Calculated properties

Within r2SCAN+U, VBaF6 (space group C2/m, No. 12) is found to have a Js of 0.10 T. Within r²SCAN, Pt2Sc6S (space group P21/c, No. 14) is found to have a Js of 0.032 T and a spin polarization of the density of states at the Fermi level of -3 %. Within r²SCAN, La4Cu3Au (space group Pmm2) is found to have a Js of 0.012 T and a spin polarization of the density of states at the Fermi level of 9 %. Within r2SCAN+U+rVV10, francisite-type BiCu3O8Se2I is found to have a Js of 0.15 T. Within r²SCAN, Ni6RhPt5 (space group Immm) is found to have a Js of 0.61 T and a spin polarization of the density of states at the Fermi level of -62 %. PuBr2F (space group P63/mmc) was studied in r2SCAN+rVV10, where its Js equals 0.57 T. Within r2SCAN+U, CeGa3B4O12 (space group R32, No. 155) is found to have a Js of 0.059 T. AlZn2La5 (space group I4/mcm, No. 140) was studied in r²SCAN, where its Js equals 0.017 T and its spin polarization of the density of states at the Fermi level equals 14 %. NbCoRhGa (space group F-43m) was studied in r²SCAN, where its Js equals 0.41 T and its spin polarization of the density of states at the Fermi level equals 100 %. Cu3(P2O7)2 (space group P21/c) was studied in r²SCAN, where its Js equals 0.045 T and its spin polarization of the density of states at the Fermi level equals -100 %. Within r²SCAN, Sc2Cr4Ni3C3 (space group C2/c) is found to have a Js of 0.57 T and a spin polarization of the density of states at the Fermi level of 12 %. Zn4Ru (space group I4/m, No. 87) was studied in r²SCAN, where its Js equals 0.025 T and its spin polarization of the density of states at the Fermi level equals 44 %.